[rev-vdW-DF2 with HSE06 band edges] cubic SrTiO₃ [Pm3̄m], chlorine in an interstitial position, with the pure elements as reservoirs (remark: a lower state may be missing; the guest may have taken a host atom's site; not checked against measurements): formation energy for EF in the middle of the band gap = 3.57 eV, thermodynamically stable charge state at EF = E_VBM + Eg/2 = 1 e
[rev-vdW-DF2//r2SCAN+rVV10] native copper oxide modeled as Cu₂O(100) with 5.6 bridging OH nm⁻², reaction Ru(chd)(CO)3 → C9H7O3Ru* + H* (by C-H scission; Ru(chd)(CO)3 = tricarbonyl(1,3-cyclohexadiene)ruthenium), 1.43 nm² cell (remark: not checked against measurements): energy change from isolated reactants to adsorbed products, surface annealed = -0.13 eV
[transition-state theory on rev-vdW-DF2//r2SCAN+rVV10] amorphous Al2O3 with 7.2 OH per nm², reaction [C4H10O3Si]H* + MoO2Cl2 → [C4H10O3Si]MoO2Cl* + HCl at a full inhibitor layer of butyltrihydroxysilane (bound by Si(nBu)(OH)3 + OH* → SiC4H11O3* + H2O; 3.6 per nm²), 1.11 nm² cell, gas at 10 Pa (remark: not checked against measurements; an unconfirmed saddle; one patch of a glass that a learned potential made; the slab has a lower form; with estimated vibrations): kB T² d ln k/dT for the reaction from the adsorbed state at 400 °C = 0.80 eV, log10 of the rate constant from the adsorbed state in s⁻¹ at 400 °C = 7.2, log10 of the reactive sticking probability at 400 °C = -6.9
[r2SCAN + T-matrix and Boltzmann transport] zinc-blende GeSi, oxygen in an interstitial position, ordered model, neutral, 1e20 defects/cm³ (remark: this method missed its lab check; the real, disordered material conducts heat much less well; rough, as an atom is too loosely held to be harmonic): lattice thermal conductivity (T = 300 K, boundary mean free path Λb = 20 nm) = 8.45 W/(m K), lattice thermal conductivity (T = 300 K, boundary mean free path Λb = 100 nm) = 18.8 W/(m K), lattice thermal conductivity (T = 300 K, boundary mean free path Λb = 1000 nm) = 36.8 W/(m K)
[r2SCAN on HSE06 geometries] wurtzite ZnO, antimony-on-zinc substitution, charge +2, spin 1/2, about C3v symmetry, nucleus: O with 1 Sb at 1.99 Å and 3 Zn at 2.08 to 2.10 Å, 1.99 Å from the atom with the most spin, mean of 3 alike (remark: this charge is never the stable one; in a test radical the isotropic part was over 25% off the all-electron value): isotropic part of the ¹⁷O hyperfine tensor = -121 MHz, uniaxial hyperfine constant b of the oxygen-17 nucleus (A∥ = a + 2b) = -22.6 MHz
[transition-state theory on HSE06-D3(BJ)//r2SCAN+rVV10] amorphous Si2N2O with 1.7 NH2, 3.4 OH and 3.4 NH per nm², reaction PH3 → PH2* + H* (with the H going to the surface's N or O, opening one of the surface's Si-N bonds), 1.18 nm² cell, gas at 10 Pa (remark: r2SCAN+rVV10 missed its lab check on sticking probabilities; its edge-sharing tetrahedra may be unusually reactive; one patch of a glass that a learned potential made; the slab has a lower form): kB T² d ln k/dT for the reaction from the adsorbed state at 250 °C = 1.88 eV, log10 of the rate constant from the adsorbed state in s⁻¹ at 250 °C = -7.0, log10 of the rate constant of the reverse reaction in s⁻¹ at 250 °C = 0.0, log10 of the forward turnover frequency in s⁻¹ at 250 °C, neglecting the reverse reaction = -13.9
[r2SCAN (VASP)] cubic Ge [Fd3̄m], nitrogen at a substitutional germanium site at the extrinsic stacking fault on the (111) plane, charge 0, with its carrier, as in a heavily doped crystal, relative to its site in the bulk (remark: not checked against measurements): relative energy of the site with local cubic stacking at a distance of 1.2 Å from the middle of the fault = -0.033 eV, site energy at 2.0 Å from the fault center (hexagonal stacking) = -0.012 eV, site energy at 4.5 Å from the fault center (hexagonal stacking) = -0.002 eV, relative energy of the site with local cubic stacking at a distance of 5.3 Å from the middle of the fault = -0.050 eV, relative energy of the site with local cubic stacking at a distance of 8.6 Å from the middle of the fault = -0.005 eV
[r2SCAN on HSE06 geometries] monoclinic InGaZnO₄ [P2/m], defect pair of a nitrogen-on-oxygen substitution and a zinc-on-gallium antisite, Ga and Zn ordered in rows, charge +1, spin 1/2, on the O site with 2 Ga and 2 Zn at a mean 1.99 Å, about Cs symmetry, nucleus: O with 1 Ga at 1.88 Å and 3 Zn at 1.96 to 2.20 Å, 3.25 Å from the atom with the most spin, mean of 2 alike (remark: this charge is never the stable one; in a test radical the isotropic part was over 25% off the all-electron value): isotropic part of the ¹⁷O hyperfine tensor = -4.45 MHz, uniaxial hyperfine constant b of the oxygen-17 nucleus (A∥ = a + 2b) = -2.05 MHz
[ωB97M-V/SMD//B3LYP-D4] the aqueous cleavage of the Sn-O bond of Sn(OH)3-OSn(OH)3 (a cluster model of SnO2) by HF, 4 further explicit waters, etchant at 1 mol/L, a path on which the metal first binds the new group (remark: this method missed its lab check; includes the metal's uptake of water; the metal may hold too few waters; forms with a further bridge, which can be much lower, were left out): electronic energy ΔE of the prereaction complex referenced to the free reactants = -187.7 kJ mol⁻¹, electronic energy change from the isolated reactants to the first TS (tin–fluorine bond formation and hydrogen transfer) = -147.1 kJ mol⁻¹, reaction intermediate electronic energy (bond not yet cleaved, incoming non-water group coordinated to the metal, zero at infinitely separated reactants) = -218.1 kJ mol⁻¹, electronic energy of the tin–oxygen bond cleavage transition state (TS2) referenced to the infinitely separated reactants = -167.5 kJ mol⁻¹, ΔE_elec of the product complex vs. separated reactants = -171.3 kJ mol⁻¹
[PBEsol + a Boltzmann size-effect model] orthorhombic Ti₃B₄ [Immm], averaged over orientations, single crystal with fully diffuse surfaces (remark: not checked against measurements; its bulk resistivity comes from a calculation that missed its lab check): 295 K resistivity of a 5 nm-thick film = 30.1 micro-ohm cm, 295 K resistivity of a 10 nm-thick film = 22.4 micro-ohm cm, 295 K resistivity of a 20 nm-thick film = 18.2 micro-ohm cm, 295 K resistivity of a 50 nm-thick film = 15.7 micro-ohm cm
[r2SCAN with HSE06 band edges] HfZrO4 [P21], C on O's site, an ordered alloy, on the 2a site with 2 Zr + 2 Hf + 4 O neighbours at a mean 2.38 Å (remark: such peaks were too low in GaN): emission peak energy for radiative hole capture in charge state +2 = 1.56 eV
[rev-vdW-DF2] migration of the N atom from a deeper site toward the Al-terminated (100) surface of RuAl, the most weakly bound atom of an adsorbed layer of 5.6 N atoms/nm² (4 per cell), with the others left on the surface, from its most stable site 2.15 to 4.3 Å deep to that up to 2.15 Å deep (remark: not checked against measurements): preexponential factor A at 300 °C = 7.9e+12 s⁻¹